DFT results

r²SCAN+rVV10 run on CuSbS3 (space group No. 148), (0001) surface, 3 S termination above Cu finished: cleavage energy = 22.2 meV/Å², isotropic part of the surface stress tensor (positive for tension) = 0.1 N/m
r²SCAN+rVV10 run on Nb3Cl8 (space group No. 164), (0001) surface, Cl termination above 3 Cl finished: cleavage energy = 17.2 meV/Å², isotropic part of the surface stress tensor (positive for tension) = 0.0 N/m
r²SCAN+rVV10 run on NiPS3 (space group No. 12), (001) surface, 3 S termination above P finished: cleavage energy = 19.6 meV/Å², isotropic part of the surface stress tensor (positive for tension) = 0.0 N/m
r²SCAN+rVV10 run on Co2PdNb4Se12 (space group C2/m), (20-1) surface, ending in Se over Se and Se finished: cleavage energy = 23.8 meV/Å², isotropic part of the surface stress tensor (positive for tension) = 0.3 N/m
r²SCAN+rVV10 run on P (space group No. 164), (0001) surface, P termination above P finished: cleavage energy = 17.5 meV/Å², isotropic part of the surface stress tensor (positive for tension) = 0.1 N/m
r²SCAN+rVV10 run on AuTe2Cl (space group No. 63), (010) surface, Cl termination above 2 Te finished: cleavage energy = 42.7 meV/Å², isotropic part of the surface stress tensor (positive for tension) = 0.4 N/m
r²SCAN+rVV10 run on h-W2N3, (0001) surface, N termination above W finished: cleavage energy = 33.8 meV/Å², isotropic part of the surface stress tensor (positive for tension) = 0.1 N/m
r²SCAN+rVV10 run on Sn2O3 (space group No. 148), (0001) surface, Sn termination above 3 O finished: cleavage energy = 16.2 meV/Å², isotropic part of the surface stress tensor (positive for tension) = 0.1 N/m
r²SCAN+rVV10 run on SrCoP (space group P4/nmm), (001) surface, ending in Sr over P finished: cleavage energy = 60.9 meV/Å², isotropic part of the surface stress tensor (positive for tension) = 0.6 N/m
r²SCAN+rVV10 run on Nb7Se12 (space group No. 12), (001) surface, 3 Se termination above 3 Nb, 3 Se and Nb finished: cleavage energy = 26.5 meV/Å², isotropic part of the surface stress tensor (positive for tension) = -0.1 N/m
r²SCAN+rVV10 run on AgBSe2 (space group No. 2), (001) surface, Se termination above Se and B finished: cleavage energy = 13.7 meV/Å², isotropic part of the surface stress tensor (positive for tension) = 0.1 N/m
r²SCAN+rVV10 run on TiP2O6F2 (space group No. 147), (0001) surface, F termination above P finished: cleavage energy = 14.9 meV/Å², isotropic part of the surface stress tensor (positive for tension) = 0.2 N/m
r²SCAN+rVV10 run on GeAsSe (space group No. 52), (001) surface, 2 Se termination above 2 As finished: cleavage energy = 19.5 meV/Å², isotropic part of the surface stress tensor (positive for tension) = 0.1 N/m
r2SCAN run on ZrGeTe (space group No. 129), (001) surface, Te termination above Zr finished: cleavage energy = 8.9 meV/Å², isotropic part of the surface stress tensor (positive for tension) = 0.2 N/m
r²SCAN+rVV10 run on CrPS4 (space group C2/m), (001) surface, ending in 2 S over S finished: cleavage energy = 18.4 meV/Å², isotropic part of the surface stress tensor (positive for tension) = 0.1 N/m
r²SCAN+rVV10 run on Ba2Ni2Cu (space group No. 166), (0001) surface, Ba termination above Ni finished: cleavage energy = 39.8 meV/Å², isotropic part of the surface stress tensor (positive for tension) = -0.3 N/m
r²SCAN+rVV10 run on Bi2In2Te5 (space group P-3m1), (0001) surface, ending in Te over In finished: cleavage energy = 20.9 meV/Å², isotropic part of the surface stress tensor (positive for tension) = 0.2 N/m
r²SCAN+rVV10 run on As2Te2Se (space group No. 166), (0001) surface, Te termination above As finished: cleavage energy = 21.9 meV/Å², isotropic part of the surface stress tensor (positive for tension) = 0.2 N/m
r²SCAN+rVV10 run on Si2Se (space group Cmcm), (010) surface, ending in Se over Si finished: cleavage energy = 18.6 meV/Å², isotropic part of the surface stress tensor (positive for tension) = 0.1 N/m
r²SCAN+rVV10 run on Au2SnF8 (space group No. 2), (01-1) surface, F termination above F and F finished: cleavage energy = 23.8 meV/Å², isotropic part of the surface stress tensor (positive for tension) = 0.1 N/m
r²SCAN+U+rVV10 run on TiOCl (space group No. 59), (001) surface, Cl termination above Ti finished: cleavage energy = 14.9 meV/Å², isotropic part of the surface stress tensor (positive for tension) = 0.0 N/m
r²SCAN+rVV10 run on InSiSe3 (space group C2/m), (001) surface, ending in Se over Si finished: cleavage energy = 17.7 meV/Å², isotropic part of the surface stress tensor (positive for tension) = 0.1 N/m
r²SCAN+rVV10 run on tetradymite-type Sb2Te2Se (space group No. 166), (0001) surface, Te termination above Sb finished: cleavage energy = 19.8 meV/Å², isotropic part of the surface stress tensor (positive for tension) = 0.1 N/m
r²SCAN+rVV10 run on 1T-TiTe2 (space group P-3m1), (0001) surface, ending in Te over Ti finished: cleavage energy = 23.4 meV/Å², isotropic part of the surface stress tensor (positive for tension) = 0.2 N/m
r²SCAN+rVV10 run on SrIrSi (space group P4/nmm), (001) surface, ending in Sr over Si finished: cleavage energy = 52.2 meV/Å², isotropic part of the surface stress tensor (positive for tension) = 0.2 N/m
r²SCAN+rVV10 run on tetragonal BaSnF4, (001) surface, Sn termination above 2 F finished: cleavage energy = 20.4 meV/Å², isotropic part of the surface stress tensor (positive for tension) = 0.0 N/m
r²SCAN+rVV10 run on TaPtTe5 (space group Cmcm), (010) surface, ending in Te over 2 Te finished: cleavage energy = 22.2 meV/Å², isotropic part of the surface stress tensor (positive for tension) = 0.1 N/m
r²SCAN+rVV10 run on Bi2ZnF12 (space group No. 2), (001) surface, F termination above F and F finished: cleavage energy = 21.3 meV/Å², isotropic part of the surface stress tensor (positive for tension) = 0.1 N/m
r²SCAN+rVV10 run on r-BS (space group R-3m), (0001) surface, ending in S over B finished: cleavage energy = 19.4 meV/Å², isotropic part of the surface stress tensor (positive for tension) = 0.0 N/m
r²SCAN+rVV10 run on HfS2 (space group R-3m), (0001) surface, ending in S over Hf finished: cleavage energy = 17.5 meV/Å², isotropic part of the surface stress tensor (positive for tension) = -0.1 N/m
r²SCAN+rVV10 run on AgCrP2S6 (space group No. 13), (100) surface, S termination above 2 S finished: cleavage energy = 17.8 meV/Å², isotropic part of the surface stress tensor (positive for tension) = 0.0 N/m
r²SCAN+rVV10 run on Ta2Te3 (space group C2/m), (20-1) surface, ending in Te over Te and Te finished: cleavage energy = 22.8 meV/Å², isotropic part of the surface stress tensor (positive for tension) = 0.2 N/m